Compound & Space group & Theory & Result \\
\hline
La6NiRhIr2 & R3 & r2SCAN meta-GGA & calculated SOC-corrected band gap 0.00 eV \\
Ba$_2$Ca$_2$Sb$_2$O & I4/mmm, tetragonal & r2SCAN+rVV10 & incompressibility 45 GPa \\